GeSi3C6 (Cm), at 15 GPa by r2SCAN+SOC => calculated band-gap energy 0.00 eV
ordered Mg0.6Zn0.4Te (I-4m2) by TASK => calculated band-gap energy 3.13 eV
CuAuIn4 (P4/mmm) by mBEEF => calculated band-gap energy 0.00 eV
ZrMo2N3 (P-6m2) by HSE => calculated band-gap energy 0.00 eV
Mn4FeNi3 (Fmm2) by GGA-PBEsol (remark: doubtful) => calculated band-gap energy 0.00 eV
SrY2P (R-3m) by optB88-vdW => calculated band-gap energy 0.00 eV
Ga2AlIn2As5 (R3m), at the lattice parameters of Ga2AlIn2Sb5 by HISS => calculated band-gap energy 0.00 eV
Mg4ZnO5 (I4/m) by DD-RSH-CAM => calculated band-gap energy 7.06 eV
yttrium orthoaluminate (YAlO3) (P3m1) by HSE => calculated band-gap energy 4.38 eV
MgLuZn (P-62m) by HSE => calculated band-gap energy 0.00 eV
Hf2NbBi (P4/mmm), at the lattice parameters of Hf2NbSb by HSE => calculated band-gap energy 0.00 eV
ScPt7 (Fm-3m) by HSE12+SOC => calculated band-gap energy 0.00 eV